Computed values

With constrained RPA (on r²SCAN's bands without spin), we obtain for orthorhombic VSmO₃ (bands: r2scan) an on-site Coulomb repulsion U in the frontier d bands from constrained RPA of 3.5 eV, a cRPA Hund's coupling J for the frontier d bands of 0.42 eV, a cRPA U/W ratio of the frontier d bands of 1.89 and an interionic electron-transfer cost normalised to the hopping-induced spread of the orbitals of 1.62. With r2SCAN meta-GGA, we obtain for the cubic FeVSb(100) surface a vacuum work function of 3.6 eV. With r2SCAN meta-GGA, we obtain for Sn₂Ba (P3̄m1, trigonal) a total magnetic moment per atom of 0.0 μB/atom. With r²SCAN+U, we obtain for Mn₃Mg₂O₈ (C2/m, monoclinic) a crystal density of 4.31 g/cm^3 and a ΔE vs. competing phases of 6 meV atom⁻¹. Calculations on SnTi₄ (Imma, orthorhombic) with r2SCAN meta-GGA yield a computed Eg of 0.0 eV. With r²SCAN+rVV10, we obtain for HfAsTe (Immm, orthorhombic) a crystal density of 9.50 g/cm^3, a ΔE vs. competing phases of 1 meV atom⁻¹, an atomization energy per atom of 5.01 eV atom⁻¹ and a total density of states (TDOS) at EF of 0.11 per eV per atom. With r2SCAN meta-GGA, we obtain for InSrF₅ (C2/c, monoclinic) a modulus of rigidity of 40 GPa and an elastic modulus of 104 GPa. With DD-RSH-CAM with spin-orbit coupling, we obtain for ZnCdSi₂As₄ (I4̄, tetragonal) a computed DD-RSH-CAM minimum direct gap minus fundamental gap of 0.00 eV.